Formula	Symmetry	Functional	Remark	Heat of formation [eV/atom]	experimental value
ordered Ba$_{0.25}$Ca$_{0.75}$Si$_2$	R32	PET-MAD-S 1.6 (machine-learned potential)	-	-0.38	-
Y4SnGe3	Cm	GGA-PBEsol	-	-0.92	-
HgGaCl4	P-1	rVV10	-	-1.08	-
AuAgPt$_8$	P2/m	r2SCAN meta-GGA	-	0.00	-
ordered In$_{0.8}$Al$_{0.2}$P$_{0.8}$As$_{0.2}$	I$\bar{4}$m2	r2SCAN+rVV10	-	-0.41	-
Rh$_3$Ru	P4/mmm	MS2	doubtful: it includes the strain energy of another functional's geometry	0.02	-
In6AlN7	I-4m2	AM05	doubtful: it includes the strain energy of another functional's geometry	-0.22	-
LuZnPO	R-3m	r2SCAN meta-GGA	-	-2.03	-
Sn$_3$Ge$_3$S$_2$Se$_2$Te$_2$	Cm	rev-vdW-DF2	-	-0.34	-
ordered LiIn$_{0.5}$Ga$_{0.5}$Se$_2$	I$\bar{4}$2m	r2SCAN meta-GGA	-	-1.04	-
CdRb$_2$O$_2$	I4/mmm	PBEsol+D3	-	-1.29	-
InAlGaAs2Sb	Cm	MACE-MPA-0 (machine-learned potential)	-	-0.23	-
BaCN2	R-3m	PET-OMAD-S (machine-learned potential)	-	-0.84	BaCN2 (phase not stated): formation enthalpy = -63.6 kcal/mol (298 K)
In$_2$AuPt	P$\bar{3}$m1	vdW-DF-cx	-	-0.34	-
IrZrGe	P$\bar{6}$2m	GGA-PBEsol	-	-0.93	-
scheelite-type calcium selenate	-	DFT-LDA	-	-1.96	CaSeO4 (phase not stated): formation enthalpy = -265.25 kcal/mol, or -1.9171 eV/atom (298 K)
Y2Pt3PdGa2	P3m1	TPSS	doubtful: it includes the strain energy of another functional's geometry	-1.00	-
GaCd$_2$AgSe$_4$	I$\bar{4}$2m	MACE-MPA-0 (machine-learned potential)	-	-0.55	-
AlGaZn$_2$Sc	Imm2	r2SCAN meta-GGA	-	-0.36	-
ordered BeZn$_2$STe$_{0.5}$Se$_{1.5}$	C2	DFT-LDA	doubtful: it includes the strain energy of another functional's geometry	-0.69	-
AuRh$_2$Zr	P4/mmm	HSE06 hybrid DFT	-	-0.81	-
W$_3$TaSi$_8$	Pmmm	MACE-MPA-0 (machine-learned potential)	-	-0.38	-
AgZnCaSi$_2$	I$\bar{4}$m2	MS2	doubtful: it includes the strain energy of another functional's geometry	-0.22	-
MgPSe$_2$Br	C2/m	GGA-PBEsol	-	-0.70	-
PtLiAgSb	F-43m	LAK	doubtful: it includes the strain energy of another functional's geometry	-0.32	-
PdRb$_2$F$_2$Cl$_2$	Pmm2	LAK	doubtful: it includes the strain energy of another functional's geometry	-2.12	-
ordered Cd$_{0.5}$Hg$_{0.5}$Se$_{0.25}$S$_{0.5}$Te$_{0.25}$	Pm	r2SCAN+rVV10	doubtful: it includes the strain energy of another functional's geometry	-0.44	-
Zn$_2$Ti$_2$C	R$\bar{3}$m	HSE06 hybrid DFT	doubtful: it includes the strain energy of another functional's geometry	-0.50	-
VWO$_4$	Imm2	HSE06 hybrid DFT	doubtful	-2.20	-
PdV$_5$	Cmmm	SevenNet-l3i5 (machine-learned potential)	-	-0.05	-
indium arsenate	I4$_1$/a	RPA@r2SCAN	-	-1.66	InAsO4 (phase not stated): formation enthalpy = -233.8 kcal/mol (298 K)
ZrSrO$_2$S	P4mm	SevenNet-l3i5 (machine-learned potential)	-	-2.80	-